Relaxed structures from a DFT study of SiH3(NMe2) adsorbed on bare monoclinic WO3(001)

They can include metastable forms and reference structures, such as a clean host or a free molecule. Learned potentials proposed many of the starting structures, and made any amorphous part.

A slab (C2H9NO96SiW32), relaxed in r2SCAN+rVV10 with the first 64 atoms held:
141
Lattice="10.4162 0 0 -0.0416 10.4161 0 0 0 37" pbc="T T F"
O 4.424 1.112 5
O 9.318 1.441 5.007
O 9.612 6.32 5
O 4.089 6.649 5.007
W 4.149 1.048 6.661
W 9.277 1.123 6.662
O 8.126 4.812 6.746
O 2.88 4.854 6.699
W 4.048 6.331 6.662
W 9.336 6.256 6.661
O 2.897 10.02 6.746
O 8.067 10.062 6.699
O 2.665 2.281 6.782
O 5.561 5.127 6.781
O 7.852 7.489 6.782
O 0.332 10.335 6.781
O 7.856 2.3 7.171
O 0.109 2.528 7.24
O 5.28 2.561 7.194
O 0.368 5.108 7.168
O 2.628 7.508 7.171
O 5.297 7.737 7.24
O 0.051 7.769 7.194
O 5.555 10.316 7.168
W 1.564 3.659 7.407
W 6.673 3.763 7.408
W 6.751 8.867 7.407
W 1.444 8.971 7.408
O 9.296 0.739 8.964
O 3.805 1.02 8.976
O 4.067 5.947 8.964
O 8.992 6.228 8.976
O 1.916 3.687 9.095
O 6.723 4.072 9.104
O 7.103 8.895 9.095
O 1.494 9.28 9.104
W 4.215 0.994 10.665
W 9.344 1.102 10.664
O 0.459 2.131 10.727
O 5.624 2.179 10.667
O 8.207 2.538 10.728
O 0.05 4.708 10.725
W 9.402 6.202 10.665
W 4.115 6.31 10.664
O 5.646 7.339 10.727
O 0.395 7.387 10.667
O 2.978 7.746 10.728
O 5.237 9.916 10.725
O 3.039 2.491 11.233
O 5.211 4.751 11.222
O 2.626 5.152 11.223
O 8.226 7.699 11.233
O -0.018 9.959 11.222
O 7.813 10.36 11.223
W 1.601 3.622 11.293
W 6.707 3.693 11.293
O 7.883 5.107 11.284
W 6.788 8.83 11.293
W 1.478 8.902 11.293
O 2.654 10.315 11.284
O 4.554 1.029 12.857
O 9.432 1.367 12.868
O 9.741 6.237 12.857
O 4.203 6.575 12.868
O 6.747 3.259 12.98
O 1.195 3.586 12.985
O 1.503 8.457 12.975
O 6.396 8.781 12.99
W 9.458 0.909 14.547
W 4.15 0.983 14.546
O 3.067 4.71 14.54
W 4.229 6.12 14.548
O 8.249 9.918 14.537
O 2.721 2.138 14.592
O 8.339 4.678 14.644
O 5.745 5.085 14.626
W 9.366 6.192 14.566
O 3.089 9.874 14.581
O 0.515 10.292 14.62
O 7.925 7.324 14.67
O 7.972 2.081 15.111
O 5.303 2.491 15.123
O 0.508 5.128 15.094
O 2.74 7.293 15.106
O 0.073 7.704 15.131
O 5.672 10.327 15.1
O 0.133 2.437 15.19
W 6.827 3.513 15.172
W 1.539 3.607 15.173
O 5.318 7.644 15.185
W 1.599 8.724 15.181
W 6.723 8.817 15.174
O 9.444 0.497 16.718
O 3.791 0.915 16.662
O 4.173 5.744 16.725
O 1.945 3.619 16.866
O 6.904 3.894 16.87
O 9.192 6.107 16.909
O 7.128 8.821 16.864
O 1.668 9.094 16.88
W 4.231 0.991 18.329
W 9.503 0.828 18.41
O 5.729 2.05 18.398
W 4.249 6.025 18.426
O 0.532 2.023 18.568
W 9.439 6.196 18.637
O 5.638 7.24 18.642
O 5.329 9.915 18.577
O 8.381 2.318 18.653
O 0.463 7.336 18.733
O 3.1 7.544 18.696
O 0.183 4.682 18.87
O 3.208 2.392 18.955
O 5.371 4.655 18.993
O 8.215 7.556 19.03
W 6.905 3.473 19.102
O 2.809 5.016 19.122
W 6.751 8.779 19.126
O 0.17 9.918 19.08
O 7.999 10.217 19.07
O 2.861 10.26 19.09
W 1.619 3.502 19.16
O 8.039 4.932 19.193
W 1.747 8.766 19.189
O 6.731 3.048 20.733
O 1.47 3.235 20.824
O 6.428 8.763 20.789
H 1.366 6.229 20.87
H 9.748 8.513 20.932
O 1.787 8.571 20.867
N 9.667 6.383 21.172
C 0.619 6.002 21.624
C 9.343 7.769 21.613
H 8.933 3.912 21.702
H 7.159 5.654 21.672
H 8.265 7.904 21.657
H 0.662 4.934 21.826
Si 8.544 5.294 22.031
H 0.879 6.544 22.535
H 9.76 7.95 22.607
H 8.753 5.535 23.483

A slab (C2H9NO96SiW32), relaxed in r2SCAN+rVV10 with the first 64 atoms held:
141
Lattice="10.4162 0 0 -0.0416 10.4161 0 0 0 37" pbc="T T F"
O 4.424 1.112 5
O 9.318 1.441 5.007
O 9.612 6.32 5
O 4.089 6.649 5.007
W 4.149 1.048 6.661
W 9.277 1.123 6.662
O 8.126 4.812 6.746
O 2.88 4.854 6.699
W 4.048 6.331 6.662
W 9.336 6.256 6.661
O 2.897 10.02 6.746
O 8.067 10.062 6.699
O 2.665 2.281 6.782
O 5.561 5.127 6.781
O 7.852 7.489 6.782
O 0.332 10.335 6.781
O 7.856 2.3 7.171
O 0.109 2.528 7.24
O 5.28 2.561 7.194
O 0.368 5.108 7.168
O 2.628 7.508 7.171
O 5.297 7.737 7.24
O 0.051 7.769 7.194
O 5.555 10.316 7.168
W 1.564 3.659 7.407
W 6.673 3.763 7.408
W 6.751 8.867 7.407
W 1.444 8.971 7.408
O 9.296 0.739 8.964
O 3.805 1.02 8.976
O 4.067 5.947 8.964
O 8.992 6.228 8.976
O 1.916 3.687 9.095
O 6.723 4.072 9.104
O 7.103 8.895 9.095
O 1.494 9.28 9.104
W 4.215 0.994 10.665
W 9.344 1.102 10.664
O 0.459 2.131 10.727
O 5.624 2.179 10.667
O 8.207 2.538 10.728
O 0.05 4.708 10.725
W 9.402 6.202 10.665
W 4.115 6.31 10.664
O 5.646 7.339 10.727
O 0.395 7.387 10.667
O 2.978 7.746 10.728
O 5.237 9.916 10.725
O 3.039 2.491 11.233
O 5.211 4.751 11.222
O 2.626 5.152 11.223
O 8.226 7.699 11.233
O -0.018 9.959 11.222
O 7.813 10.36 11.223
W 1.601 3.622 11.293
W 6.707 3.693 11.293
O 7.883 5.107 11.284
W 6.788 8.83 11.293
W 1.478 8.902 11.293
O 2.654 10.315 11.284
O 4.554 1.029 12.857
O 9.432 1.367 12.868
O 9.741 6.237 12.857
O 4.203 6.575 12.868
O 6.738 3.248 12.976
O 1.201 3.588 12.988
O 1.51 8.456 12.976
O 6.389 8.795 12.988
W 9.467 0.914 14.548
W 4.151 0.985 14.549
O 3.064 4.717 14.548
W 4.238 6.122 14.548
O 8.249 9.926 14.549
O 2.722 2.127 14.602
O 8.321 4.669 14.607
O 5.744 5.08 14.612
W 9.34 6.192 14.558
O 7.916 7.342 14.62
O 3.096 9.875 14.598
O 0.514 10.287 14.609
O 7.971 2.083 15.117
O 5.296 2.488 15.125
O 0.489 5.119 15.12
O 2.746 7.291 15.12
O 0.075 7.696 15.133
O 5.672 10.332 15.113
O 0.135 2.435 15.185
W 6.823 3.507 15.174
W 1.541 3.615 15.175
O 5.324 7.645 15.182
W 1.598 8.717 15.173
W 6.725 8.828 15.178
O 9.454 0.519 16.72
O 3.824 0.916 16.74
O 4.235 5.732 16.724
O 9.027 6.119 16.751
O 1.98 3.582 16.859
O 6.876 3.885 16.873
O 7.131 8.822 16.87
O 1.672 9.119 16.866
W 9.507 0.844 18.413
W 4.199 0.965 18.424
W 4.283 6.054 18.418
W 9.417 6.178 18.447
O 0.442 7.321 18.47
O 0.482 2.037 18.631
O 5.642 2.091 18.55
O 8.319 2.307 18.626
O 0.182 4.688 18.573
O 5.664 7.262 18.641
O 3.095 7.518 18.634
O 5.343 9.926 18.683
O 8.274 7.553 19.024
O 0.15 9.891 19.046
O 3.089 2.322 19.075
W 6.917 3.499 19.142
W 1.606 3.574 19.147
O 5.386 4.693 19.06
O 2.824 5.01 19.094
O 8.069 4.955 19.135
W 1.682 8.704 19.13
O 8.007 10.228 19.107
W 6.804 8.78 19.167
O 2.841 10.171 19.164
H 9.931 6.13 20.494
O 6.857 3.13 20.793
O 1.275 3.543 20.806
O 1.587 8.314 20.775
O 6.533 8.697 20.835
Si 9.813 6.5 21.985
H 9.385 7.912 21.968
H 6.686 5.195 22.177
H 0.75 6.223 22.498
H 7.091 6.898 22.483
H 8.484 3.454 22.652
N 8.675 5.555 22.803
C 7.257 5.875 22.82
H 10.059 4.033 23.225
C 8.983 4.211 23.265
H 6.864 5.78 23.838
H 8.648 4.084 24.3

A slab (C2H9NO96SiW32), relaxed in r2SCAN+rVV10 with the first 64 atoms held:
141
Lattice="10.4162 0 0 -0.0416 10.4161 0 0 0 37" pbc="T T F"
O 4.424 1.112 5
O 9.318 1.441 5.007
O 9.612 6.32 5
O 4.089 6.649 5.007
W 4.149 1.048 6.661
W 9.277 1.123 6.662
O 8.126 4.812 6.746
O 2.88 4.854 6.699
W 4.048 6.331 6.662
W 9.336 6.256 6.661
O 2.897 10.02 6.746
O 8.067 10.062 6.699
O 2.665 2.281 6.782
O 5.561 5.127 6.781
O 7.852 7.489 6.782
O 0.332 10.335 6.781
O 7.856 2.3 7.171
O 0.109 2.528 7.24
O 5.28 2.561 7.194
O 0.368 5.108 7.168
O 2.628 7.508 7.171
O 5.297 7.737 7.24
O 0.051 7.769 7.194
O 5.555 10.316 7.168
W 1.564 3.659 7.407
W 6.673 3.763 7.408
W 6.751 8.867 7.407
W 1.444 8.971 7.408
O 9.296 0.739 8.964
O 3.805 1.02 8.976
O 4.067 5.947 8.964
O 8.992 6.228 8.976
O 1.916 3.687 9.095
O 6.723 4.072 9.104
O 7.103 8.895 9.095
O 1.494 9.28 9.104
W 4.215 0.994 10.665
W 9.344 1.102 10.664
O 0.459 2.131 10.727
O 5.624 2.179 10.667
O 8.207 2.538 10.728
O 0.05 4.708 10.725
W 9.402 6.202 10.665
W 4.115 6.31 10.664
O 5.646 7.339 10.727
O 0.395 7.387 10.667
O 2.978 7.746 10.728
O 5.237 9.916 10.725
O 3.039 2.491 11.233
O 5.211 4.751 11.222
O 2.626 5.152 11.223
O 8.226 7.699 11.233
O -0.018 9.959 11.222
O 7.813 10.36 11.223
W 1.601 3.622 11.293
W 6.707 3.693 11.293
O 7.883 5.107 11.284
W 6.788 8.83 11.293
W 1.478 8.902 11.293
O 2.654 10.315 11.284
O 4.554 1.029 12.857
O 9.432 1.367 12.868
O 9.741 6.237 12.857
O 4.203 6.575 12.868
O 6.743 3.266 12.981
O 1.2 3.592 12.987
O 1.497 8.464 12.976
O 6.403 8.785 12.992
W 4.149 0.978 14.546
O 3.071 4.716 14.548
O 8.255 9.923 14.549
W 9.452 0.925 14.551
O 2.72 2.132 14.588
O 5.737 5.094 14.636
W 4.222 6.137 14.551
W 9.369 6.191 14.566
O 3.085 9.871 14.589
O 0.512 10.304 14.638
O 8.337 4.682 14.662
O 7.924 7.322 14.663
O 7.962 2.091 15.1
O 5.294 2.49 15.115
O 0.51 5.133 15.11
O 2.729 7.301 15.093
O 0.062 7.709 15.12
O 5.679 10.326 15.11
O 0.131 2.452 15.18
W 6.81 3.522 15.17
W 1.548 3.609 15.173
O 5.318 7.655 15.182
W 1.584 8.733 15.185
W 6.734 8.817 15.181
O 9.433 0.572 16.72
O 3.795 0.904 16.659
O 4.153 5.814 16.731
O 1.972 3.591 16.861
O 6.862 3.887 16.871
O 9.195 6.143 16.932
O 7.159 8.794 16.869
O 1.633 9.068 16.893
W 4.242 0.897 18.326
W 9.475 0.91 18.412
O 5.701 2.044 18.433
W 4.219 6.117 18.429
O 5.341 9.881 18.512
O 0.538 2.023 18.618
O 5.659 7.244 18.646
O 8.351 2.36 18.658
W 9.455 6.083 18.657
O 3.074 7.572 18.731
O 0.193 4.633 18.764
O 0.444 7.302 18.86
O 3.223 2.361 18.997
O 5.314 4.683 19.017
W 6.796 3.501 19.103
O 7.979 4.949 19.129
O 2.793 5.035 19.104
W 6.84 8.756 19.137
O 0.124 9.934 19.085
O 7.991 10.247 19.052
O 2.826 10.253 19.053
W 1.718 3.477 19.166
O 8.254 7.545 19.166
W 1.634 8.787 19.221
O 6.69 3.089 20.743
O 1.508 3.323 20.837
O 6.423 8.839 20.776
H 9.57 3.732 20.911
H 1.395 5.87 20.886
O 1.745 8.682 20.902
N 9.689 5.848 21.203
C 9.238 4.492 21.614
H 8.153 4.456 21.666
C 0.669 6.086 21.665
H 7.247 6.662 21.725
H 9.048 8.374 21.696
H 0.8 7.127 21.952
Si 8.64 7.004 22.062
H 0.891 5.455 22.527
H 9.642 4.246 22.599
H 8.866 6.792 23.516

A slab (C2H9NO96SiW32), relaxed in r2SCAN+rVV10 with the first 64 atoms held:
141
Lattice="10.4162 0 0 -0.0416 10.4161 0 0 0 37" pbc="T T F"
O 4.424 1.112 5
O 9.318 1.441 5.007
O 9.612 6.32 5
O 4.089 6.649 5.007
W 4.149 1.048 6.661
W 9.277 1.123 6.662
O 8.126 4.812 6.746
O 2.88 4.854 6.699
W 4.048 6.331 6.662
W 9.336 6.256 6.661
O 2.897 10.02 6.746
O 8.067 10.062 6.699
O 2.665 2.281 6.782
O 5.561 5.127 6.781
O 7.852 7.489 6.782
O 0.332 10.335 6.781
O 7.856 2.3 7.171
O 0.109 2.528 7.24
O 5.28 2.561 7.194
O 0.368 5.108 7.168
O 2.628 7.508 7.171
O 5.297 7.737 7.24
O 0.051 7.769 7.194
O 5.555 10.316 7.168
W 1.564 3.659 7.407
W 6.673 3.763 7.408
W 6.751 8.867 7.407
W 1.444 8.971 7.408
O 9.296 0.739 8.964
O 3.805 1.02 8.976
O 4.067 5.947 8.964
O 8.992 6.228 8.976
O 1.916 3.687 9.095
O 6.723 4.072 9.104
O 7.103 8.895 9.095
O 1.494 9.28 9.104
W 4.215 0.994 10.665
W 9.344 1.102 10.664
O 0.459 2.131 10.727
O 5.624 2.179 10.667
O 8.207 2.538 10.728
O 0.05 4.708 10.725
W 9.402 6.202 10.665
W 4.115 6.31 10.664
O 5.646 7.339 10.727
O 0.395 7.387 10.667
O 2.978 7.746 10.728
O 5.237 9.916 10.725
O 3.039 2.491 11.233
O 5.211 4.751 11.222
O 2.626 5.152 11.223
O 8.226 7.699 11.233
O -0.018 9.959 11.222
O 7.813 10.36 11.223
W 1.601 3.622 11.293
W 6.707 3.693 11.293
O 7.883 5.107 11.284
W 6.788 8.83 11.293
W 1.478 8.902 11.293
O 2.654 10.315 11.284
O 4.554 1.029 12.857
O 9.432 1.367 12.868
O 9.741 6.237 12.857
O 4.203 6.575 12.868
O 6.735 3.251 12.977
O 1.204 3.587 12.988
O 1.505 8.46 12.977
O 6.391 8.797 12.988
W 4.151 0.98 14.549
O 3.064 4.718 14.546
W 4.231 6.13 14.549
W 9.339 6.191 14.549
W 9.461 0.924 14.559
O 2.725 2.129 14.618
O 8.319 4.672 14.604
O 5.738 5.086 14.613
O 7.912 7.34 14.613
O 3.091 9.875 14.601
O 8.249 9.931 14.562
O 0.511 10.294 14.624
O 7.969 2.096 15.121
O 5.294 2.488 15.126
O 0.489 5.127 15.109
O 2.736 7.294 15.113
O 0.064 7.7 15.129
O 5.675 10.331 15.115
O 0.138 2.446 15.187
W 6.812 3.516 15.173
W 1.544 3.622 15.178
O 5.316 7.65 15.178
W 1.586 8.722 15.177
W 6.727 8.824 15.178
O 9.452 0.558 16.747
O 3.841 0.9 16.735
O 4.215 5.748 16.731
O 9.034 6.112 16.735
O 1.972 3.621 16.865
O 6.854 3.913 16.869
O 7.134 8.787 16.868
O 1.655 9.1 16.876
W 4.216 0.936 18.418
W 4.245 6.09 18.422
W 9.404 6.152 18.419
W 9.482 0.914 18.451
O 8.291 2.349 18.549
O 0.512 2.069 18.566
O 5.654 2.078 18.565
O 0.427 7.295 18.562
O 3.082 7.531 18.618
O 0.171 4.71 18.684
O 5.671 7.242 18.657
O 5.346 9.9 18.669
O 3.115 2.325 19.054
W 6.869 3.53 19.136
O 5.367 4.696 19.078
O 2.824 5.013 19.124
O 8.068 4.972 19.136
O 8.299 7.529 19.064
O 0.154 9.906 19.057
O 7.991 10.209 19.055
W 1.636 3.547 19.164
W 1.636 8.74 19.15
W 6.821 8.759 19.166
O 2.843 10.178 19.153
H 9.529 1.341 20.517
O 6.892 3.141 20.784
O 1.331 3.433 20.823
O 1.63 8.357 20.8
O 6.552 8.709 20.836
H 7.663 0.723 21.895
Si 9.059 1.185 21.977
H 10.192 8.426 22.327
H 9.267 2.548 22.503
H 8.516 8.934 22.63
H 1.609 10.172 22.63
N 9.98 0.05 22.824
C 9.552 9.069 22.941
H 1.155 1.388 23.119
C 0.932 0.326 23.23
H 9.643 8.742 23.983
H 1.077 0.052 24.281

A slab (C2H9NO96SiW32), relaxed in r2SCAN+rVV10 with the first 64 atoms held:
141
Lattice="10.4162 0 0 -0.0416 10.4161 0 0 0 37" pbc="T T F"
O 4.424 1.112 5
O 9.318 1.441 5.007
O 9.612 6.32 5
O 4.089 6.649 5.007
W 4.149 1.048 6.661
W 9.277 1.123 6.662
O 8.126 4.812 6.746
O 2.88 4.854 6.699
W 4.048 6.331 6.662
W 9.336 6.256 6.661
O 2.897 10.02 6.746
O 8.067 10.062 6.699
O 2.665 2.281 6.782
O 5.561 5.127 6.781
O 7.852 7.489 6.782
O 0.332 10.335 6.781
O 7.856 2.3 7.171
O 0.109 2.528 7.24
O 5.28 2.561 7.194
O 0.368 5.108 7.168
O 2.628 7.508 7.171
O 5.297 7.737 7.24
O 0.051 7.769 7.194
O 5.555 10.316 7.168
W 1.564 3.659 7.407
W 6.673 3.763 7.408
W 6.751 8.867 7.407
W 1.444 8.971 7.408
O 9.296 0.739 8.964
O 3.805 1.02 8.976
O 4.067 5.947 8.964
O 8.992 6.228 8.976
O 1.916 3.687 9.095
O 6.723 4.072 9.104
O 7.103 8.895 9.095
O 1.494 9.28 9.104
W 4.215 0.994 10.665
W 9.344 1.102 10.664
O 0.459 2.131 10.727
O 5.624 2.179 10.667
O 8.207 2.538 10.728
O 0.05 4.708 10.725
W 9.402 6.202 10.665
W 4.115 6.31 10.664
O 5.646 7.339 10.727
O 0.395 7.387 10.667
O 2.978 7.746 10.728
O 5.237 9.916 10.725
O 3.039 2.491 11.233
O 5.211 4.751 11.222
O 2.626 5.152 11.223
O 8.226 7.699 11.233
O -0.018 9.959 11.222
O 7.813 10.36 11.223
W 1.601 3.622 11.293
W 6.707 3.693 11.293
O 7.883 5.107 11.284
W 6.788 8.83 11.293
W 1.478 8.902 11.293
O 2.654 10.315 11.284
O 4.554 1.029 12.857
O 9.432 1.367 12.868
O 9.741 6.237 12.857
O 4.203 6.575 12.868
O 6.741 3.237 12.974
O 1.201 3.6 12.989
O 1.52 8.468 12.996
O 6.391 8.802 12.99
W 4.265 6.12 14.547
W 9.325 6.183 14.546
W 9.467 0.928 14.552
W 4.154 1.007 14.552
O 2.719 2.138 14.594
O 3.062 4.731 14.56
O 8.326 4.654 14.586
O 5.756 5.077 14.575
O 7.907 7.337 14.602
O 3.091 9.882 14.635
O 8.254 9.925 14.561
O 0.523 10.295 14.615
O 7.966 2.075 15.126
O 5.293 2.495 15.118
O 0.478 5.135 15.132
O 2.732 7.305 15.12
O 0.074 7.713 15.102
W 1.593 8.713 15.112
O 5.671 10.332 15.123
O 0.131 2.449 15.164
W 6.829 3.507 15.171
W 1.541 3.632 15.177
O 5.321 7.649 15.171
W 6.731 8.837 15.182
O 9.477 0.548 16.708
O 3.831 0.965 16.73
O 4.278 5.725 16.699
O 8.982 6.162 16.708
O 1.96 3.58 16.863
O 6.877 3.919 16.856
O 7.138 8.798 16.877
O 1.615 9.082 16.896
W 9.453 0.889 18.402
W 4.201 1.003 18.417
W 4.267 6.044 18.397
W 9.357 6.137 18.394
O 3.051 7.53 18.539
O 5.618 2.174 18.588
O 8.273 2.32 18.593
O 0.207 4.776 18.607
O 0.385 7.348 18.614
O 0.427 2.106 18.721
O 5.618 7.33 18.701
O 5.393 10.013 18.691
W 1.666 8.76 18.846
O 0.213 9.956 19.043
O 3.064 2.318 19.116
O 5.441 4.769 19.088
O 2.862 5.015 19.083
O 2.867 10.146 19.099
O 8.06 10.208 19.113
W 6.879 3.505 19.189
W 1.595 3.562 19.19
O 8.119 4.961 19.151
O 8.28 7.531 19.151
W 6.763 8.779 19.178
H 9.065 8.092 20.712
O 1.644 8.348 20.745
O 6.897 3.174 20.851
O 1.316 3.614 20.863
O 6.54 8.786 20.869
H 0.503 6.029 21.128
Si 0.728 7.393 21.643
H 10.118 10.097 21.584
N 9.442 8.101 21.684
H 8.466 6.246 21.983
H 8.409 9.898 22.07
C 9.42 9.509 22.177
C 8.551 7.209 22.486
H 7.569 7.669 22.551
H 1.124 7.429 23.064
H 9.724 9.517 23.223
H 8.983 7.077 23.478
